r2SCAN gives the (0001) face of Ti2PbC (P6_3/mmc) (Ti termination above C) a work function of 4.5 eV.
HSE06 gives the (001) face of ordered ZnSe0.5S0.5 (P-4m2) (half a layer of Zn termination above S, from the bulk band edges) an electron affinity of 3.3 eV.
r2SCAN predicts that the (100) face of Nb7Mo (P4/mmm) (Nb3Mo termination above 4 Nb and, on the other side, 4 Nb termination above Nb3Mo) has a mean surface energy of 2.66 J/m² and a mean tensile surface stress averaged over directions of 0.6 N/m.
r2SCAN with HSE06 band edges gives Li on Mg's site in AgMg2GaS4 (I-42m) (remark: further charges may be stable) a zero phonon line (electron capture at charge 0) of 2.42 eV, a relaxation energy (electron capture at charge 0) of 0.31 eV, a mean phonon energy (electron capture at charge 0) of 34 meV, a lower bound on the Huang Rhys factor (electron capture at charge 0) of 9.0, a classical barrier to nonradiative capture (electron capture at charge 0) of 3.61 eV and an emission peak if radiative (electron capture at charge 0) of 2.11 eV.
HSE06 gives migration of the La interstitial in TiO2 (I4_1/amd) (anatase, charge state +3) a migration barrier (within the (0 0 1) plane) of 1.71 eV.
r2SCAN+rVV10 with HSE06 band edges gives H in an interstitial position (H(i)) in MoO3-II (remark: further charges may be stable) a transition level above valence band (+1/0) of 2.29 eV and a transition level below conduction band (+1/0) of 0.99 eV.
HSE06 predicts that VS2 (P6_3/mmc) (layer: kind 2 of 2) has a computed layer band gap of 0.92 eV.
r2SCAN with HSE06 band edges gives Co replacing Cu (CoCu) in Cu2In2Se3S (C2) (in the growth limit that most favours this defect) (remark: further charges may be stable) a formation energy with Fermi level at valence band top (charge +1) of -0.43 eV.
r2SCAN+U predicts that the (010) face of Sc2CrF8 (C2/m) (2 F termination above Sc2CrF4) has a moment within spheres of topmost atoms (Cr) of 3.13 μB.
HSE06 gives the (101) face of Cu2O (I4_1/amd) (Cu termination above Cu and O, from the bulk band edges) an electron affinity of 4.3 eV. In experiments on Cu2O (Pn-3m), the electron affinity is 3.1 eV (approximate value).
r2SCAN with HSE06 band edges gives interstitial La (La(i)) in La4Al2O9 (P2_1/c) a unpaired electrons (charge +3) of 0.00, a unpaired electrons (charge +2) of 1, a unpaired electrons (charge +1) of 2, a unpaired electrons (charge 0) of 1 and a unpaired electrons (charge -1) of 2.
r2SCAN predicts that the (10-10) face of Sc5Sn3Si (P6_3/mcm) (Sn termination above Sc) has a surface energy of 1.2 J/m2.
HSE06 predicts that Se on Si's site next to Zn on Si's site in diamond cubic Si (Fd-3m) has a net spin moment (charge +1) of 1 μB and a net spin moment (charge 0) of 0 μB.
r2SCAN with HSE06 band edges gives Sn on Zn's site in Zn2Sn2AsP3 (C2) a transition level above valence band (+2/+1) of 1.21 eV, a transition level below conduction band (+2/+1) of 0.18 eV, a transition level above valence band (+1/0) of 1.22 eV and a transition level below conduction band (+1/0) of 0.17 eV.
HSE06 gives the (010) face of ordered SrSe0.2S0.8 (C2/m) (Sr5SeS4 termination above Sr5SeS4, from the bulk band edges) an ionization energy of 5.2 eV.
r2SCAN predicts that the (010) face of SrRh2B2 (Fddd) (B termination above SrRh2) has a surface energy of 1.6 J/m2.
r2SCAN+U predicts that a random solid solution of CoxMg1−xF2 (x = 0.75) (P4_2/mnm) has an energy of formation of -2.7 eV/atom.
r2SCAN+rVV10 with HSE06 band edges gives N replacing S (NS) in NbS3-I (2i site at (0.04, 0.13, 0.84)) a zero phonon line (hole capture at charge -1) of 0.92 eV, a relaxation energy (hole capture at charge -1) of 0.29 eV, a mean phonon energy (hole capture at charge -1) of 35 meV, a lower bound on the Huang Rhys factor (hole capture at charge -1) of 8.3, a classical barrier to nonradiative capture (hole capture at charge -1) of 0.35 eV and an emission peak if radiative (hole capture at charge -1) of 0.63 eV.
r2SCAN gives the (001) surface of Ba3Te4O11 (P-1) (ending in O (out of BaO3) over Te, BaO2 (out of BaO3) and O) a surface energy of 0.5 J/m2.
r2SCAN+rVV10 with HSE06 band edges gives a vacant Se site (VSe) in ordered W0.5Mo0.5Se2 (Cmm2) (Wyckoff site 4e at 0, 0.12, 0.33, growth conditions giving the lowest defect formation energy) a formation energy with Fermi level at valence band top (charge 0) of 1.97 eV, a formation energy with Fermi level at valence band top (charge -1) of 2.90 eV, a formation energy with Fermi level at valence band top (charge -2) of 4.50 eV and a formation energy with Fermi level at valence band top (charge -3) of 6.67 eV.
r2SCAN gives the (10-10) surface of Zr2Ta3Ir (P63/mmc) (ending in half a plane of Ir over 2 Ta) a work function of 4.4 eV.
r2SCAN with HSE06 band edges gives N replacing Se (NSe) in ZnBe3Se4 (P-43m) (in the growth limit that most favours this defect) a formation energy with Fermi level in mid gap of 1.23 eV.
r2SCAN gives the (001) face of Pd4Ge (Cmmm) (half a layer of Pd termination above Pd2Ge) an outer atoms move out from slab middle (Pd) of -0.16 Å.
HSE06 predicts that N vacancy in w-BN (P63mc) (remark: further charges may be stable) has a transition level above valence band (+3/+2) of 0.38 eV, a transition level below conduction band (+3/+2) of 6.16 eV, a transition level above valence band (+2/+1) of 0.48 eV, a transition level below conduction band (+2/+1) of 6.06 eV, a transition level above valence band (+1/-3) of 4.28 eV and a transition level below conduction band (+1/-3) of 2.26 eV.
r2SCAN gives a neutral Y vacancy in hcp Y (P63/mmc) (Y-rich) a defect formation energy of 2.2 eV.
r2SCAN predicts that the vacancy-N pair (VO–NO) in alpha-quartz GeO2 (P3_121) (remark: N_O–v_O(+2) has rearranged away from the named sites; a lower state of N_O–v_O(+2) may be missing; N_O–v_O(+1) has rearranged away from the named sites) has a transition level above valence band (+2/+1) of 0.17 eV.
r2SCAN gives a random solid solution of AgInxRh1−xO2 (x = 0.733) (R-3m) an energy of formation of -1.1 eV/atom.
HSE06 predicts that Al on Zr's site next to Si on Zr's site in monoclinic ZrO2 (P21/c) has a transition level above valence band (0/-1) of 1.04 eV and a transition level below conduction band (0/-1) of 4.17 eV.
r2SCAN gives the (101) face of chalcopyrite AgGaS2 (S termination above Ga, from the bulk band edges) an electron affinity of 4.6 eV.
r2SCAN+rVV10 predicts that the (2-1-15) face of InGeS3 (P-31m) (Ge0.5S1.5 (out of InGeS3) termination above InGe0.5S1.5 (out of InGeS3) and InGeS3, from the bulk band edges) has an ionization energy of 6.3 eV.
HSE06 gives the (102) face of BaMg2OsH8 (P4_2/mmc) (half a layer of H termination above Mg, from the bulk band edges) an electron affinity of 2.1 eV.
r2SCAN predicts that the (31-1) face of Ca2Hf3O8 (C2/m) (O termination above O and HfO) has a surface energy of 1.0 J/m2.